free-standing ZrO₂ slab (parent phase: polar orthorhombic Pca21, orientation: (100), cation layers: 6), polar axis c, with 2 × (O replaced by 2 F) on each face per 26 Å² cell | r²SCAN+rVV10 (remark: not checked against measurements) | mean cation Bader charge in cation layer 1 (counted from the surface, mean of both faces): 2.77 e | mean cation Bader charge in cation layer 2 (counted from the surface, mean of both faces): 2.68 e | mean cation Bader charge in cation layer 3 (counted from the surface, mean of both faces): 2.68 e
single K atom inserted into an amorphous SiCN:H network with 39 at.% H, charge +1, mean over cells | HSE06 on r²SCAN geometries (remark: not checked against measurements; the glass is a bond-switching model) | barrier to migrate 10 Å from its lowest site: 0.79 eV
reaction cod* → cyclo[CCH2CH2CHCHCH2CH2CH]* + H* on Ir(111), cod: 1,5-cyclooctadiene | r²SCAN+rVV10//rev-vdW-DF2 (remark: the same calculation in rev-vdW-DF2 missed its lab check) | activation barrier from the adsorbed reactant: 0.09 eV | energy of the transition state relative to the gas-phase reactant: -2.45 eV
gaseous Ta(SiH3)F4 | PBE0-D3(BJ) | dipole moment: 0.35 D | HOMO energy: -8.39 eV | theoretical HOMO-LUMO gap: 5.92 eV | zero-point energy: 86.8 kJ/mol | standard entropy at 298 K: 396 J/(mol K) | harmonic wavenumber of the strongest infrared band: 660 cm-1
gas-phase dissociation Si(NMe2)3(OMe) → Si(NMe2)2(OMe) + NMe2 | ωB97M-V//ωB97X-D3(BJ) (remark: not checked against measurements) | bond dissociation energy at 0 K: 4.38 eV
amorphous indium gallium zinc oxide with an atomic ratio of In:Ga:Zn = 5:1:6, O atom (bonded to 3 In; 3.25 Å from the defect) at interstitial H (charge -1; as H on metal; nearest metals Zn at 1.7 Å, Zn at 1.7 Å, Ga at 2.8 Å, Zn at 3.0 Å and In at 3.1 Å) | LAK on r²SCAN geometries (remark: such values missed their lab check; a learned potential made the glass; usually not the lowest form at this charge) | quadrupole coupling C_Q of ¹⁷O: 4.62 MHz
wz-Al₀.₇₅Sc₀.₂₅N with a cation-site Ga concentration of 16.7%, stress-free, one quasi-random Al28Sc12Ga8N48 cell | r²SCAN+rVV10 | effective coordination number of Al: 4.0 | mean bond length of Al: 1.901 Å | effective coordination number of Ga: 4.0 | mean bond length of Ga: 1.957 Å | effective coordination number of Sc: 4.0 | mean bond length of Sc: 2.073 Å
GeHCl₂ + H⁻ channel of DEA to gaseous GeH₂Cl₂ | CCSD(T)//ωB97X-D3(BJ) (remark: not checked against measurements) | thermochemical threshold energy at 0 K: 2.76 eV
activated complex for hydrogen diffusion into the silicon-terminated (111) face of NiSi₂, 2.0 H atoms/nm², between its most stable site on the surface and that up to 2.58 Å deep | rev-vdW-DF2 | vibrational frequency of H in the fixed host (lower of two modes across the path): 706 cm⁻¹ | vibrational frequency of H in the fixed host (higher of two modes across the path): 1396 cm⁻¹
amorphous indium gallium zinc oxide with an atomic ratio of In:Ga:Zn = 3:1:1, O atom (bonded to 3 In and 1 Zn; 3.53 Å from the defect) at an O vacancy (charge 0; the missing O was bonded to 3 In and 1 Ga; nearest metals In at 2.1 Å, In at 2.1 Å, Ga at 2.2 Å, In at 2.4 Å and In at 2.6 Å) | LAK on r²SCAN geometries (remark: such values missed their lab check; a learned potential made the glass; it may ionize in a larger cell) | quadrupole coupling C_Q of ¹⁷O: 2.32 MHz
gas-phase dissociative ionization e⁻ + Cu(OtBu) → Cu + OtBu⁺ (rearranged) + 2 e⁻ | r²SCAN-D4//ωB97X-D3(BJ) (remark: not checked against measurements) | thermochemical threshold energy at 0 K: 8.58 eV
isolated neutral Ar–Nb diatomic system, lowest electronic state found, spin-unrestricted | scalar-relativistic MP2 (remark: unlike r2SCAN's) | net number of unpaired spins (0.9 Å apart): 1 | net number of unpaired spins (1.2 Å apart): 1 | net number of unpaired spins (1.4 Å apart): 3 | net number of unpaired spins (1.5 Å apart): 3 | net number of unpaired spins (1.6 Å apart): 3
(115)[11̄0] symmetric tilt grain boundary in C11b WSi₂ | LAK + Landauer transport (remark: the same calculation in r2SCAN missed its lab check on pure metals' clean boundaries; sensitive to the cell, as the crystal has few channels) | specific resistance: 6.81 fΩ m² | mean electron reflection probability: 49.8 % | Landauer conductance per area: 0.07306 ×10¹⁵ S/m²
P42/nmc-phase HfO₂ with 6.25% La and 6.25% Gd cation substitution, compensated by vacancies on 3.12% of the O sites, stress-free, one quasi-random Hf28La2Gd2O62 cell | HSE06 on r²SCAN+rVV10 geometries (remark: the same calculation in r2SCAN+rVV10 missed its lab check; the tetragonal cell is distorted, and is tetragonal only on average) | energy relative to the polar Pca21 phase: -16.0 meV per formula unit
polar o-HfO₂ (110) (bulk Pmn2_1, free-standing slab, 8 cation layers), indexed on a 3.4 × 5.1 × 3.8 Å cell, bare | one-shot HSE06 on r²SCAN+rVV10 orbitals and geometries (remark: not checked against measurements) | surface energy (mean of both faces): 1.3 J/m2 | energy relative to the bulk monoclinic (P21/c) phase: 370.5 meV per cation | energy of the crystal that it was cut from relative to the bulk monoclinic (P21/c) phase: 136.2 meV per cation
amorphous indium gallium zinc oxide with an atomic ratio of In:Ga:Zn = 1:3:6, O atom (bonded to 2 Ga and 1 Zn; 3.77 Å from the defect) at interstitial H (charge -1; as a hydroxyl; nearest metals Zn at 2.4 Å, Zn at 2.4 Å, Zn at 2.6 Å, Ga at 2.7 Å and Ga at 2.8 Å) | LAK on r²SCAN geometries (remark: such values missed their lab check; a learned potential made the glass; metals trap two of the electrons, and in HSE06 such forms are almost never as stable as charge +1; includes a lasting rearrangement of the glass) | quadrupole coupling C_Q of ¹⁷O: 4.05 MHz
adsorbate-free Co (0001) facet, surface Co atom (bonded to 9 Co, and to Cl of the adsorbate; 0.1 Å above the adsorbate-free surface's top heavy atom; one of 7 alike) beside the adsorbed product of the step MoCl4* → MoCl3* + Cl* (earlier: MoCl5 dissociates at its bond to Cl), coverage 1.19 per nm² | PBEsol ΔSCF on r²SCAN+rVV10 geometries (remark: its lab check passed, but had no case like this; the product may have lower forms; about the mean of a spin-split line) | core-level Co 2p3/2 binding-energy shift (relative to the substrate's own line): -0.21 eV
amorphous-phase Ga₂O₃, 72 Ga atoms, defect-free, quenched sample 4 | r2SCAN meta-GGA (remark: not checked against measurements; a learned potential made the glass) | standard deviation over atoms of the initial-state Ga 1s shift: 0.23 eV | lowest initial-state Ga 1s binding-energy shift (relative to their mean): -0.51 eV | highest initial-state Ga 1s binding-energy shift (relative to their mean): 0.54 eV
amorphous In-Ga-Zn oxide (In:Ga:Zn = 4:1:1), O atom (bonded to 1 In and 2 Ga; 3.27 Å from the defect) at interstitial H (charge -1; as a hydroxyl; nearest metals Zn at 2.5 Å, In at 2.8 Å, In at 2.8 Å, Ga at 3.0 Å and Ga at 3.1 Å) | LAK on r²SCAN geometries (remark: such values missed their lab check; a learned potential made the glass; it may ionize in a larger cell; metals trap two of the electrons, and in HSE06 such forms are almost never as stable as charge +1) | quadrupole coupling C_Q of ¹⁷O: 5.25 MHz
amorphous Hf2Si2O5N2, reaction Hf-O + H2O → Hf-OH + H-O of one molecule with one Hf-O bond, at one 2.11 Å bond picked as typical, with the attacked Hf bonded to 4 O and 2 N, and the leaving O to 1 Si and 2 Hf at angles of 97° and 100° to the bond | transition-state theory on r²SCAN+rVV10 (remark: not checked against measurements; a learned potential made the glass; other bonds change too; may be several orders of magnitude too high; the search is unsure in glasses with a metal; rough, as the saddle's unstable mode wasn't resolved; the attacked bond doesn't fully break; a higher saddle may lie on the way; no tunnelling or back reaction) | log10 of the rate per bond in s⁻¹ (in equilibrium with the gas at 1 bar, 25 °C): -16.9
PtAl (space group P2₁3), freestanding 0.69-nm-thick (110)-oriented thin film, 12 atomic layers, both faces Al-terminated and cut 0.65 Å above the next Al/Pt layer | r2SCAN meta-GGA (remark: not checked against measurements) | excess energy over the bulk crystal (0 K): 0.497 eV/atom | excess energy per nominal surface area (0 K): 1.89 J/m²
the reaction Hf(HN(CH3)2)(NH)* → Hf(NH)* + HN(CH3)2* on Hf/N-terminated HfN(100) | r²SCAN+rVV10//rev-vdW-DF2 (remark: this method puts whole depositions too far uphill; the program warned about an electronic state) | reaction energy (each species adsorbed separately): 0.12 eV
gaseous SiPh(OMe)2, name: dimethoxo(phenyl)silicon | binary-encounter-Bethe (BEB) theory on Hartree-Fock orbitals with an ωB97M-V threshold (remark: not checked against measurements) | peak total electron-impact ionization cross section: 23.5 Å² | electron energy at the peak of the ionization cross section: 78 eV
interstitial C at the asymmetric 40.5° grain boundary (5 -14 3)/(-5 -13 6) (Σ23) in bcc Mo, site ranked 78 of 82 from the most stable by a learned potential, 0.66 solute atoms per nm² | RPBE (remark: not checked against measurements) | segregation energy from its most stable site in bulk Mo (negative if bound): -0.13 eV